Formula  Symmetry  Method  ΔEf [eV per atom]
Sb2AlAs3  P3m1  SevenNet-l3i5 (machine-learned potential)  -0.06
NaBaF3  Pm-3m  DFT-r2SCAN  -3.56